DFT results

Formula	Symmetry	System	Method	Remark	Result
indium zinc oxide (amorphous, 1 In per 5 Zn)	-	O atom (bonded to 1 In and 3 Zn; 3.46 Å from the defect) at an O vacancy (charge +2; the missing O was bonded to 4 Zn; nearest metals Zn at 1.7 Å, Zn at 2.4 Å, Zn at 2.7 Å, Zn at 2.9 Å and In at 3.1 Å)	r2SCAN meta-GGA	not checked against measurements; a learned potential made the glass; includes a lasting rearrangement of the glass; without the cell's charged background, about 0.2 eV higher per unit of positive charge; with the core hole its sign may differ	initial-state O 1s core-level binding energy shift relative to the O average in the defect-free film 0.04 eV; O 1s binding energy shift in the initial-state approximation, relative to the same atom without the defect 0.03 eV
gas-phase dissociative electron attachment e⁻ + Pt(CO)3(PMe3) → Pt(CO)2(PMe3)⁻ + CO	-	-	PBE0-D3(BJ)//ωB97X-D3(BJ)	not checked against measurements	thermochemical onset at 0 K 0.27 eV
hydrogen-terminated silicon (100)-(2×1) with one hydrogen atom at each end of every dimer	-	band of the antisymmetric N-C stretch of CH2 bonded to C and N (mixed with the rock of CH3 bonded to C; rock of CH2 bonded to C and N; 6 modes per cell) at the reacting site after the step Si-H* + Hf(NEt2)4 → Si-Hf(NEt2)3* + HNEt2, 1.2 nm² cell	DFT (PBEsol)	the product may have lower forms	harmonic vibrational frequency (intensity-weighted average) 1156 1/cm
CoSi2(111) surface reaction SiCl4* → SiCl3* + Cl* (Si-terminated slab, 16.1 at./nm² of preadsorbed Si)	-	1.12 nm² cell	harmonic transition-state theory on RPBE//rev-vdW-DF2	may be too fast, as any rise to the separated fragments isn't counted	log10 of the reactive sticking probability at 300 °C -16.2
niobium mononitride (NbN)	P-6m2, no. 187	Sb diffusion by exchange with a vacancy, on N's site, paired with a vacancy of N, rich limits set by the pure elements or spontaneous vacancies, ignoring other compounds	PBEsol on r²SCAN geometries	the same calculation in r2SCAN missed its lab check; a structure wasn't relaxed in its final electronic state; diffusion in real samples may be far faster	activation energy for diffusion including vacancy formation in the niobium-rich limit 5.48 eV; activation energy for diffusion including vacancy formation in the nitrogen-rich limit 8.14 eV
m-zirconium oxide	-	Ta_Zr-H_i, charge +1, spin 1/2, about C1 symmetry, nucleus: O with 1 Ta at 2.09 Å and 3 Zr at 2.17 to 2.28 Å, 2.09 Å from the atom with the most spin	r²SCAN on HSE06 geometries	this charge is never the stable one	C_Q(¹⁷O) -1.34 MHz; atomic spin population (Voronoi partitioning) 0.061 electrons
V_O + H near the SiO2/Si(001) interface	-	0.5 Å into the amorphous SiO2 from interface 1	HSE06 hybrid DFT	one site in one model; the defect moves or rebonds away from this site; not checked against measurements	E_B for H relative to H_i 2.3 Å into a-SiO2 (E_F at Si CBM, E_B > 0 bound) 0.22 eV
α-quartz silicon dioxide	-	F_O-Hf_Si, net spin 1 μB at charge 0 and 0 μB at charge -1, in a metastable form at charge 0	DD-r²SCAN	one charge is never the lowest (negative U); it has rearranged away from the named sites; one vibration describes it poorly; such values missed their lab check	HR factor, q = 0, starting at the q = -1 geometry 45; effective mode energy in charge state 0, one-dimensional 0/-1 configuration coordinate 42 meV; HR factor, q = -1, starting at the q = 0 geometry 160; effective mode energy in charge state -1, one-dimensional 0/-1 configuration coordinate 20 meV; emission linewidth at 0 K for electron capture by the 0 charge state 0.51 eV; emission FWHM at 0 K for hole capture in charge state -1 0.54 eV
dissociation of adsorbed CH3CH2I into adsorbed C2H5 and I on I-precovered Ru(0001) (4.9 I atoms per nm²)	-	1.02 nm² cell	harmonic transition-state theory on RPBE//rev-vdW-DF2	further bonds break past the saddle	log10 of the reverse rate coefficient in s⁻¹ per surface site at 300 °C, for unit coverages of the reacting species 7.7
alpha-gallia	-	point defect Ca_Ga	DD-RSH-CAM	the carriers may be the host's own; a charge may not be stable; a further charge may be stable; this method missed its lab check	maximum stable charge state, q_max 2 e
amorphous In-Ga-Zn oxide (In:Ga:Zn = 4:1:1)	-	O atom (bonded to 4 In; 3.88 Å from the defect) at interstitial H (charge -1; as H on metal; nearest metals In at 1.9 Å, In at 2.0 Å, In at 2.7 Å, In at 2.9 Å and In at 3.5 Å)	r2SCAN meta-GGA	such values missed their lab check; a learned potential made the glass; usually not the lowest form at this charge; the sign means little, as η is near 1	¹⁷O quadrupole coupling constant (C_Q) 1.44 MHz; asymmetry η_Q of the quadrupole coupling tensor 0.96
amorphous multicomponent oxide with In, Ga and Zn cations in a mole ratio of 2:1:1	-	Ga atom (neighbours O at 1.79, 1.86, 1.87 and 1.92 Å; nearest metal In at 3.02 Å; 3.35 Å from the defect) at interstitial H (charge +1; as a hydroxyl; nearest metals Ga at 2.4 Å, Ga at 2.6 Å, Ga at 2.8 Å, In at 3.1 Å and Zn at 3.1 Å)	r2SCAN meta-GGA	such values missed their lab check; a learned potential made the glass	⁷¹Ga quadrupolar coupling constant C_Q -15.6 MHz; asymmetry η_Q of the quadrupole coupling tensor 0.75